Q: What does r²SCAN+U shifted to the HSE06 gap give for LaFeTeO6 (space group P-31c)?
A: The static refractive index n(0) is 1.94, the electronic contribution to the dielectric constant is 3.76, the refractive index n (λ = 589 nm) is 1.98, the Δn(λ → ∞) is 0.051, the 589 nm birefringence is 0.060 and the V-number is 30.

Q: What does r²SCAN give for Ce4Mo4Al7C3 (space group #2)?
A: The Ce-5d N(E_F) per eV per Ce atom is 0.46, the Ce-4f N(E_F) per eV per Ce atom is 1.51, the Mo-4d N(E_F) per eV per Mo atom is 0.84, the Al-3p N(E_F) per eV per Al atom is 0.21 and the C-2p N(E_F) per eV per C atom is 0.11.

Task: estimate the r²SCAN result for SrMgGe2O6 (space group #15).
Answer: shortest Ge–O distance 1.72 Å, shortest Mg–O distance 1.92 Å and shortest Sr–O distance 2.44 Å

Q: What does r²SCAN+U give for Co7O2(AsO6)(AsO4) (space group Imma)?
A: The maximum sphere-projected spin moment is 2.59 μ_B, the average spin splitting within 1 eV below the valence band maximum is 0.017 eV, the mean spin-splitting energy over the first 1 eV of the unoccupied bands is 0.006 eV and the E(best non-AM order) − E(best AM order) is 0.0 meV per magnetic atom.

Q: What does r²SCAN give for Ca2Rh2Sn3 (space group #12)?
A: The electronic DOS at the Fermi energy is 0.45 per eV per atom.

Q: What does r²SCAN+rVV10 give for C12H22CoO6 (space group #2)?
A: The number of electrons in occupied 2p states per O atom is 4.7 and the occupied O 2p band centre relative to the VBM is -5.31 eV.

Task: estimate the r²SCAN result for Ti4Ir5Al (space group #123).
Answer: electric field gradient V_zz at Al -0.88 ×10²¹ V/m², EFG asymmetry (Al) 0.00, Al quadrupolar coupling magnitude 3.11 MHz and max. NQR freq. (Al) 0.934 MHz

Q: What does r²SCAN give for Cu6Al5 (space group #65)?
A: The electronic DOS at the Fermi energy is 0.20 per eV per atom.

Q: What does r²SCAN give for Sc2Mn3Ir (space group P63/mmc)?
A: The DOS at the Fermi level (SOC included) is 0.81 per eV per atom and the cohesive energy E_c including the spin-orbit interaction is 4.47 eV/atom.

Q: What does r²SCAN+rVV10 give for BiClF2 (space group #63)?
A: The energy above the hull (EAH) is 14 meV/atom, the cohesive energy (E_coh) is 3.58 eV/atom, the calculated density is 6.91 g/cm3 and the formation energy E_f calculated with spin–orbit coupling (SOC) is -2.034 eV/atom.

Task: estimate the HSE06 result for Au3GeP7 (space group #11).
Answer: calculated energy gap including spin-orbit interaction 0.00 eV

Q: What does r²SCAN give for Ba2ScNpO6 (space group #225)?
A: The separation of the two highest valence bands in the VBM spin channel is 0.69 eV.

Q: What does HSE06 give for Pb2TcF8 (space group #12)?
A: The calculated minimum vertical gap between the valence and conduction bands is 4.28 eV.

Q: What does r²SCAN give for TiRhPtAl (space group #119)?
A: The reflectance (λ = 450 nm) is 51 %, the reflectance (λ = 550 nm) is 53 %, the reflectance (λ = 633 nm) is 52 % and the reflectance (λ = 650 nm) is 51 %.

Q: What does r²SCAN give for the 151Eu Mössbauer spectrum of EuZrSi3O9 (space group P-6c2)?
A: The Eu isomer shift relative to EuF3 is -15.2 mm/s, the Mössbauer quadrupole coupling of europium is 18.28 mm/s, the electric field gradient V_zz at Eu is 14.5 ×10²¹ V/m² and the EFG asymmetry (Eu) is 0.00.

Q: What does r²SCAN give for Ba12MgAu6 (space group Im-3)?
A: The interstitial electron count per f.u. is 0.72.

Q: What does r²SCAN give for Sc5IrAu4 (space group #123)?
A: The real part of the dielectric function at 633 nm is -3.6 and the optical dielectric constant (imaginary part, 633 nm) is 6.0.

Task: estimate the r²SCAN+rVV10 result for Na3LuAt6 (space group #5).
Answer: E_form -1.24 eV/atom

Q: What does r²SCAN+rVV10 give for CaLa2ScTe4 (space group #10)?
A: The electric field gradient V_zz at Ca is 0.13 ×10²¹ V/m², the EFG asymmetry (Ca) is 0.10, the Ca quadrupolar coupling magnitude is 0.130 MHz, the max. NQR freq. (Ca) is 0.028 MHz, the electric field gradient V_zz at Sc is -0.17 ×10²¹ V/m² and the EFG asymmetry (Sc) is 0.53.

Q: What does r²SCAN give for Zr5MoN6 (space group #12)?
A: The Zr-4d N(E_F) per eV per Zr atom is 0.61, the Mo-4d N(E_F) per eV per Mo atom is 0.76 and the N-2p N(E_F) per eV per N atom is 0.13.

Task: estimate the r²SCAN+rVV10 shifted to the HSE06 gap result for C14H15BrN2O2 (space group #5).
Answer: refractive index n_b at 589 nm 1.71, n (λ = 589 nm, E at 11° to a) 1.74 and index of refraction at 589 nm for light polarized 27° from the c-axis 1.96

Q: What does r²SCAN give for PdRhTe (space group P21/m)?
A: The L* (CIELAB colour) is 77, the redness (a*) is 1, the b* is 2 and the C* is 2.

Q: What does r²SCAN give for Ag2Nb4O7(SeO3)4 (space group #2)?
A: The electric field gradient V_zz at Ag is -5.01 ×10²¹ V/m² and the EFG asymmetry (Ag) is 0.98.

Q: What does r²SCAN give for MoRh6Pt2 (space group #12)?
A: The Rh–Rh nearest-neighbor distance is 2.64 Å, the shortest Mo–Rh distance is 2.69 Å and the shortest Rh–Pt distance is 2.69 Å.